Calculated properties

Calculations on randomly placed Si vacancies in palladium silicide in P-62m (37% of Si sites, equivalent to 12.2 per 100 total lattice sites, no thermal vibrations, isotropic average) with PBEsol + Kubo-Greenwood (remark: not checked against measurements; part may come from the host's own distortion; the lattice partly rebuilt itself on relaxing; a cell changed shape, which a film might not allow) yield an electrical resistivity in the T → 0 limit of 92.5 μΩ·cm and a ratio of residual resistivity ρ0 to defect content of 7.6 μΩ cm per % of sites. With DD-PBE0 on HSE06 geometries, we obtain for Ga on Zn's site next to Zn on Ga's site in InGaZnO4 in P2/m (Ga and Zn ordered in rows, charge +1, spin 1/2, about C1 symmetry, nucleus: Zn with 4 O at 1.95 to 2.04 Å, 2.04 Å from the atom with the most spin) (remark: the isotropic part lacks core polarization) an isotropic hyperfine coupling constant of ⁶⁷Zn of -14.3 MHz and a ⁶⁷Zn dipolar hyperfine coupling T (A∥ = a_iso + 2T) of -1.06 MHz. Calculations on the reaction MoCpCl2* → MoCl2* + (Cp)* on Mo(110) with r2SCAN+rVV10//rev-vdW-DF2 (remark: this method puts whole depositions too far uphill) yield a ΔE_rxn (species adsorbed separately) of -0.42 eV. Calculations on H* on clean β-Mo2N(001) (θ = 0.69 nm⁻²) with r2SCAN+rVV10 (remark: the surface is metastable, as it has a lower form) yield a shortest H(adsorbate)-Mo(surface) bond length of 2.10 Å.